Task: estimate the ωB97M-V/C-PCM//B3LYP-D4 result for the breaking of the Ge-H bond by aqueous OH⁻ in germanium modeled as the cluster GeH(GeH$_{3}$)$_{2}$-H (1 further explicit water, etchant at 1 mol/L, direct path with no adduct) (remark: this method missed its lab check; with so few waters the separated reactants lie too high, so the etchant seems too reactive).
Answer: free energy of the pre-reaction complex with respect to the isolated reactants at 25 °C 31.3 kJ/mol, free energy at 25 °C of the bond-cleaved intermediate with a new group on the centre, relative to the isolated reactants 79.3 kJ/mol, ΔG of TS2 vs. separated reactants (H transfer, 25 °C) 87.6 kJ/mol and ΔG(separated reactants → product complex) at 25 °C 12.1 kJ/mol

Task: estimate the r2SCAN ΔSCF result for an O atom (of a hydroxyl; neighbours Ga at 1.89 Å (which has 5 O), Ga at 1.94 Å (5 O); H at 0.987 Å; 0.99 Å from the defect) at an O vacancy holding two H (charge +2; as one H on metal and a hydroxyl; the missing O was bonded to 1 Ga and 3 Zn; nearest metals Ga at 1.7 Å, Zn at 2.1 Å, Zn at 2.2 Å, Zn at 2.7 Å and Ga at 3.0 Å) in a-In–Ga–Zn–O with cation ratio In:Ga:Zn = 1:3:2 (remark: a learned potential made the glass; includes a lasting rearrangement of the glass; without the cell's charged background, about 0.2 eV higher per unit of positive charge).
Answer: O 1s core-level binding energy shift relative to the O average in the defect-free film 1.08 eV

Task: estimate the ωB97M-V/SMD//B3LYP-D4 with 12 explicit outer waters plus a DLPNO-CCSD(T) correction found without them result for [MoO$_{3}$(C$_{2}$H$_{4}$NO$_{2}$)(OH)]²⁻(aq) + C$_{2}$H$_{5}$NO$_{2}$(aq) ⇌ [MoO$_{3}$(C$_{2}$H$_{4}$NO$_{2}$)$_{2}$]²⁻(aq) + H$_{2}$O (ligand, in any protonation state: glycinate) (remark: not checked against measurements, and ωB97M-V/SMD's mean absolute error on binding constants is 1.8 log units).
Answer: log K$_{eq}$ at 25 °C 7.8

Task: estimate the r2SCAN on r2SCAN+rVV10 geometries result for an F atom (bonded to Ru of the surface; one of 2 alike) of reacted F2 (split into 2 × F (on Ru)) on O-precovered Ru(0001) (0.25 ML, hcp sites, 2×2) (coverage 0.99 × 10¹⁴ cm⁻²) (remark: other products may be lower).
Answer: initial-state Bader charge of F (no core hole) -0.59 e, Bader charge on F in the core-hole state, including the charge of the hole 0.01 e and number of electrons gained by the adsorbate on core-hole formation from Bader analysis, which overestimates the charge transfer 0.41

Q: What does r2SCAN with semicore states give for a Ga atom (bonded to 4 O at 1.83 to 1.91 Å) (the higher in coupling of 2 such) in underdense amorphous InGaZnO$_{4}$ of density 5.24 g/cm³ (sample 7, generated by quenching, no defect introduced) (remark: such values missed their lab check; a learned potential made the glass)?
A: The ⁷¹Ga quadrupolar coupling constant C_Q is 11.4 MHz.

Task: estimate the ωB97M-V//r2SCAN+rVV10 result for a full inhibitor layer of trimethoxy(propyl)silane (bound by Si(nPr)(OMe)3 + H* → SiC5H13O2* + CH4O) on amorphous TiO$_{2}$ with 4.1 OH/nm² (supercell area 1.46 nm², surface density 2.0 molecules per nm²) (remark: r2SCAN+rVV10 missed its lab check on layers' densities and losses; one patch of a glass that a learned potential made; sensitive to the site).
Answer: mean per-molecule reaction energy (ΔE) -1.03 eV and ΔE$_{rxn}$ for re-adsorbing the most weakly bound molecule -0.81 eV

Task: estimate the r2SCAN-D4//ωB97X-D3(BJ) result for the gas-phase silylation reaction MoO$_{2}$Br$_{2}$ + SiH$_{2}$Cl$_{2}$ → MoO$_{2}$(SiHCl$_{2}$)Br + HBr (remark: not checked against measurements).
Answer: 298 K activation enthalpy for the singlet channel measured from the separated-reactant asymptote 158.1 kJ/mol

Task: estimate the transition-state theory on optB88-vdW//r2SCAN+rVV10 result for the reaction Ge2H6 → GeH3* + GeH3* (opening one of the surface's Si-Ge bonds) on H-covered Si$_{0.5}$Ge$_{0.5}$(100)-(2×1) in which both atoms of every dimer carry one H each (at a gas pressure of 10 Pa, in a 1.22 nm² simulation cell) (remark: r2SCAN+rVV10 missed its lab check on sticking probabilities; a lower path may exist; one random arrangement of the alloy; with estimated vibrations).
Answer: base-10 logarithm of the unimolecular rate constant from the adsorbed state in s⁻¹ at 250 °C -9.4

Q: What does DFT-r2SCAN give for a pair made of a H interstitial and a C dopant on an O site in monoclinic HfO$_{2}$ (space group P2$_{1}$/c) (minimum-energy configuration at every charge state) (remark: not checked against measurements)?
A: The algebraically smallest eigenvalue of P$_{ij}$, the elastic dipole tensor, in the +1 charge state with E$_{F}$ at the valence-band edge (positive if the crystal expands) is -0.6 eV, the middle eigenvalue of the elastic dipole tensor, charge state +1, E$_{F}$ at the valence band maximum (positive for lattice expansion) is 5.7 eV and the highest elastic dipole principal value for the defect with charge +1, Fermi level at the top of the valence band (expansion positive) is 9.4 eV.

Task: estimate the DFT-r2SCAN result for a Ga atom (bonded to 6 O at 1.82 to 2.32 Å) in Ga$_{2}$O$_{3}$ with an amorphous structure (sample 1, generated by quenching, no defect introduced) (remark: such values missed their lab check; a learned potential made the glass).
Answer: ⁷¹Ga quadrupolar coupling constant C_Q -24.5 MHz and asymmetry parameter η of the electric field gradient tensor 0.11

Task: estimate the r2SCAN+rVV10 result for CO$_{2}$ on 1 ML OH-capped 4H-SiC(0001) (one OH atop each top Si) (intact molecule, surface coverage 1.02 nm^-2) (remark: not checked against measurements; an idealized termination).
Answer: binding energy to the surface (negative if bound) -0.25 eV

Task: estimate the r2SCAN ΔSCF on HSE06 geometries result for a C atom (bonded to 1 H at 1.08 Å and 3 Si at 1.86 to 1.88 Å; bonded to the added H; 3.9 Å into the 4H-SiC from the interface at the Si face (0001) of 4H-SiC) (the lower in binding energy of 2 such) at a Si vacancy with added 4 H (charge 0; 3.2 Å into the 4H-SiC from the interface at the Si face (0001) of 4H-SiC) in a stack of SiO2 on the polar faces of 4H-SiC (remark: atoms' shifts narrowly missed their lab check; one small model of the interface).
Answer: C 1s core-level shift (CLS) referenced to the average binding energy inside the 4H-SiC with the defect absent 0.07 eV

Task: estimate the PBEsol ΔSCF on r2SCAN+rVV10 geometries result for a C atom (in C2H6N; bonded to 3 H and N; one of 2 alike) of reacted ZrCp(NMe2)3 (split into C9H17N2Zr (on Ir) and C2H6N (on Ir)) on uncovered (111) face of iridium (coverage 0.98 × 10¹⁴ cm⁻²) (remark: its lab check passed, but had no case like this; other products may be lower).
Answer: C 1s binding energy (referenced to the Fermi level, calibrated to one measured line) 285.04 eV

Q: What does HISS give for N≡Ge3 in place of •Ge≡Ge3 near the (001) Ge/Al$_{2}$O$_{3}$ interface (depth 0.5 Å in the Ge, lower (001) face against Al$_{2}$O$_{3}$, interface 2) (remark: one site in one model; not checked against measurements)?
A: The passivation reaction energy (negative if exothermic) exchanging atoms with N2 molecules and Ge (Fermi level at mid-gap of Ge) is 0.74 eV.

Q: What does scalar-relativistic r2SCAN give for an isolated neutral In–In atom pair (lowest electronic state identified)?
A: The highest occupied molecular orbital (HOMO) energy at r = 2.4 Å is -4.29 eV and the highest occupied molecular orbital (HOMO) energy at r = 2.6 Å is -4.11 eV.

Task: estimate the RPBE-D3(0) on r2SCAN+rVV10 geometries result for one NH3 molecule on free-standing monolayer h-BN with a ten-atom hole (two fused rings) whose 8 rim atoms each carry one H (the relaxed defect's two sides differ, and one is called the upper) (remark: r2SCAN+rVV10 missed its lab check on the few such cases measured).
Answer: adsorption energy (in its physisorption well on the upper side, negative if bound) -0.380 eV